Computed values

Within PBEsol, Mg8S7Se [P3m1] (+1% uniaxial strain along [0001]) is found to have an average lateral strain of -0.296 %. In2CoNiBi2 [R3m] (+1.5% uniaxial strain along [0001]) was studied in PBEsol, where its average lateral strain equals -0.576 %. Within r2SCAN, AgCrS2 [R3m] (-2% uniaxial strain along [0001]) is found to have an average lateral strain of 0.721 %. Within PBEsol, PbSnGe2 [P-4m2] (-2% uniaxial strain along [001]) is found to have an average lateral strain of 0.694 %. TiNbHf2O8 [P-42m] (-0.8% uniaxial strain along [001]) was studied in PBE, where its average lateral strain equals 0.211 %. wurtzite SiC (-2% uniaxial strain along [1-100]) was studied in PBE, where its average lateral strain equals 0.287 %. CaMg2Bi2 [P-3m1] (-1.5% uniaxial strain along [0001]) was studied in r2SCAN, where its average lateral strain equals 0.285 %. Within PBE, TaNbC [P3m1] (+3% uniaxial strain along [0001]) is found to have an average lateral strain of -0.610 %. SnHfS2Se2 [P3m1] (-2.25% uniaxial strain along [11-20]) was studied in r2SCAN+D3(BJ), where its average lateral strain equals 0.474 %. Within r2SCAN, 8H-ZnS (+2% uniaxial strain along [0001]) is found to have an average lateral strain of -0.470 %. Within PBEsol, Sr2RuSnO6 [I4/m] (-1.6% uniaxial strain along [001]) is found to have an average lateral strain of 0.517 %. Within PBE, ZrHfO4 [P-4m2] (-0.8% uniaxial strain along [001]) is found to have an average lateral strain of 0.079 %.